{"formula": "ScF3(100) at its sixfold site", "case": "reaction Sc(HCOO)3* → Sc vacancy + Sc(HCOO)3(g) at a top Sc atom (originally bonded to 6 F), 1.62 nm² cell", "xc": "ωB97M-V//r2SCAN+rVV10", "remark": "not checked against measurements; a state may be metastable; includes a rearrangement of the surface; the vacancy's form may be peculiar to r2SCAN+rVV10", "desorption energy (E_des) of the etch product [eV]": 5.08}
{"formula": "β-ZrF4 (-111) surface", "case": "reaction ZrI3* + F* → Zr vacancy + ZrFI3(g) at a top Zr atom (originally bonded to 6 F), in-plane supercell area: 1.80 nm2", "xc": "HSE06-D3(BJ)//r2SCAN+rVV10", "remark": "not checked against measurements", "desorption energy (E_des) of the etch product [eV]": 1.91}
{"formula": "SnF4(001)", "case": "reaction Sn(C2H5)* + 3 F* → Sn vacancy + SnF3(C2H5)(g) at a top Sn atom (originally bonded to 6 F), 1.65 nm² cell", "xc": "r2SCAN+rVV10", "remark": "not checked against measurements", "desorption energy (E_des) of the etch product [eV]": 4.84}
{"formula": "HfF4(-111) facet", "case": "reaction HfCl2* + 2 F* → Hf vacancy + HfF2Cl2(g) at a top Hf atom (originally bonded to 6 F), in-plane supercell area: 1.78 nm2", "xc": "HSE06-D3(BJ)//r2SCAN+rVV10", "remark": "not checked against measurements", "desorption energy (E_des) of the etch product [eV]": 2.80}
{"formula": "CaF2(111)", "case": "reaction CaI2* → Ca vacancy + CaI2(g) at a top Ca atom (originally bonded to 7 F), 1.52 nm² cell", "xc": "RPBE//r2SCAN+rVV10", "remark": "not checked against measurements; a state may be metastable", "desorption energy (E_des) of the etch product [eV]": 3.85}